Simulation summary

RhCp(cod)/O2 thermal ALD process for Rh on Rh(100), doses: 10 Pa for 2 s then 100 Pa for 10 s, with 5 s purges, cod: 1,5-cyclooctadiene / a mean-field microkinetic model on rev-vdW-DF2 (worse than guessing on published processes) (remark: this model missed its lab check; the model has no sink for the precursor's carbon, so any that stays limits growth; no sign that the precursor is stable; saturation is unsure, as dense layers rebuild the surface; the precursor may go on decomposing, so the real window may end far lower; the film may be impure) / highest temperature of the ALD window (scanned from 50 to 400 °C) 400 °C
thermal atomic layer deposition of Co on Co(0001) with Co[MeC(NMe)2]2 as precursor and H2O as co-reactant, doses: 10 Pa for 2 s then 100 Pa for 10 s, with 5 s purges, Me-amd: N,N'-dimethylacetamidinate / a mean-field microkinetic model on optB88-vdW//rev-vdW-DF2 (worse than guessing on published processes) (remark: this model missed its lab check; the model has no sink for the precursor's carbon, so any that stays limits growth; no sign that the precursor is stable; saturation is unsure, as dense layers rebuild the surface) / highest temperature of the ALD window (scanned from 50 to 400 °C) 400 °C
TiBr4/SiH2I2 thermal ALD of TiSi2 on Si/Ti-terminated C54-TiSi2(131) (a < b < c axes), doses: 10 Pa for 2 s then 100 Pa for 10 s, with 5 s purges / a mean-field microkinetic model on RPBE//rev-vdW-DF2 (worse than guessing on published processes) (remark: this model missed its lab check; some by-products' volatility is assumed; near this end, etching may be this functional's error) / highest temperature of the ALD window (scanned from 50 to 400 °C) 375 °C
thermal ALD of Ni on Ni(111) from Ni(CH2CHCH2)2, then N2O, doses: 10 Pa for 2 s then 100 Pa for 10 s, with 5 s purges / a mean-field microkinetic model on rev-vdW-DF2 (worse than guessing on published processes) (remark: this model missed its lab check; may miss an oxide, with no Hubbard U; the model has no sink for the precursor's carbon, so any that stays limits growth; no sign that the precursor is stable; rests on which adsorbates are assumed to crowd each other; the precursor may go on decomposing, so the real window may end far lower; the film may be impure) / highest temperature of the ALD window (scanned from 50 to 400 °C) 250 °C
thermal atomic layer deposition of iridium on the Ir(211) surface from Ir(EtCp)(cod) followed by N2H4, doses: 10 Pa for 2 s then 100 Pa for 10 s, with 5 s purges, cod: 1,5-cyclooctadiene / a mean-field microkinetic model on rev-vdW-DF2 (worse than guessing on published processes) (remark: this model missed its lab check; every site acts as a step edge in the model; the precursor already loosens a ligand as it lands; the model has no sink for the precursor's carbon, so any that stays limits growth; no sign that the precursor is stable; rests on which adsorbates are assumed to crowd each other; the precursor may go on decomposing, so the real window may end far lower; the film may be impure) / highest temperature of the ALD window (scanned from 50 to 400 °C) 400 °C
AB-type thermal ALD of MoSi2 on silicon-terminated hexagonal MoSi2(10-11) (A = MoBr4, B = Si3H8), doses: 10 Pa for 2 s then 100 Pa for 10 s, with 5 s purges / a mean-field microkinetic model on optB88-vdW//rev-vdW-DF2 (worse than guessing on published processes) (remark: this model missed its lab check; growth from the precursor alone may be false; some by-products' volatility is assumed; saturation is unsure, as dense layers rebuild the surface; the window has gaps; a dose's limit may be the assumed depth at some temperatures) / highest temperature of the ALD window (scanned from 50 to 400 °C) 400 °C